Computed values

1. the reaction Ni(CH2CHCH2)(Cp)* → Ni(Cp)* + CH2CHCH2* on Ni-terminated δ-Ni2Si(100) (axes b < a < c) precovered with 1.9 CH2CHCH2 per nm², 1.05 nm² cell: optB88-vdW//rev-vdW-DF2 (remark: the same calculation in rev-vdW-DF2 missed its lab check on clean surfaces' barriers; the layer rearranges into a higher form than its reference, and a lower one may exist; an adsorbate's ring lies on the surface, and has nearly left its metal; no saddle was found on the path) peak energy of the proposed reaction pathway with respect to the adsorbed reactant 0.52 eV
2. reaction Ni(CO)* → Ni* + CO* on Ni/Si-terminated NiSi(010) (axes b < a < c): optB88-vdW//rev-vdW-DF2 (remark: the same calculation in rev-vdW-DF2 missed its lab check; the surface itself rearranges; no saddle was found on the path) peak energy of the proposed reaction pathway with respect to the adsorbed reactant 0.49 eV
3. the reaction CH2CH* → C2H2* + H* on Si/Ti-terminated Ti5Si3(0001): RPBE//rev-vdW-DF2 (remark: the program warned about an electronic state; no saddle, as the path falls straight to the products; the top lies below the separated reactants or products) peak energy of the proposed reaction pathway with respect to the adsorbed reactant -0.04 eV
4. reaction Al(EtCp)I* → AlI* + (EtCp)* on Al-terminated Ni2Al3(10-11): optB88-vdW//rev-vdW-DF2 (remark: the same calculation in rev-vdW-DF2 missed its lab check; no saddle, as the path falls straight to the products) peak energy of the proposed reaction pathway with respect to the adsorbed reactant 0.15 eV